DFT (r2SCAN) predicts that the Sr-Pt-Al compound SrPt3Al9 [R32] has a Bader volume averaged over Sr sites of 17.2 Å3, a Bader volume averaged over Pt sites of 40.0 Å3 and a Bader volume averaged over Al sites of 10.5 Å3.